First-principles data

## ordered Ta1.5Nb0.5Mo (1 1 0) (P4/mmm), 9.1 Å thick layer
DFT (PBEsol) results
surface energy γ: 2.77 J m⁻²

## ordered Zr2Ge0.5Si0.5 (1 0 1) (P4/mcc), 8.3 Å thick layer
HISS results
remark: doubtful: it includes the strain energy of another functional's geometry
surface energy γ: 2.20 J m⁻²

## ordered Hg0.4Zn0.6S0.4Te0.6 (0 1 0) (Imm2), 8.5 Å thick layer
MS0 results
remark: doubtful: it includes the strain energy of another functional's geometry
surface energy γ: 0.21 J m⁻²

## Ni3Pd (10-10) (R-3m), 4.4 Å thick layer
hybrid DFT (HSE06) results
remark: doubtful: it includes the strain energy of another functional's geometry
surface energy γ: 1.66 J m⁻²

## CaAu3Sn3 (P21/m), (010) surface, 7.0 Å film
DFT-LDA results
remark: doubtful: it includes the strain energy of another functional's geometry
surface energy γ: 0.84 J m⁻²

## BaGeAs (11-20) (P-6m2), 18.3 Å thick layer
r2SCAN-L results
remark: doubtful: it includes the strain energy of another functional's geometry
surface energy γ: 0.09 J m⁻²

## Nb2O2F3 (C2/c), (001) surface, 5.4 Å film
DFT (r2SCAN) results
surface energy γ: 1.22 J m⁻²

## ZrHfN2O (1 0 0) (I4mm), 4.0 Å thick layer
MACE-MPA-0 (machine-learned potential) results
surface energy γ: 1.07 J m⁻²

## NiYGe3 (1 0 0) (Cmmm), 8.1 Å thick layer
HISS results
remark: doubtful: it includes the strain energy of another functional's geometry
surface energy γ: 1.29 J m⁻²

## ordered Sr0.5Ca0.5NbO3 (1 0 0) (I-42m), 11.2 Å thick layer
r2SCAN+rVV10 results
surface energy γ: 1.58 J m⁻²

## Al3Cu2Co (11-20) (P3m1), 8.2 Å thick layer
r2SCAN+rVV10 results
remark: doubtful: it includes the strain energy of another functional's geometry
surface energy γ: 1.69 J m⁻²

## Sn2Ru3Sc (10-10) (P-3m1), 11.7 Å thick layer
BLYP results
remark: doubtful: it includes the strain energy of another functional's geometry
surface energy γ: 1.36 J m⁻²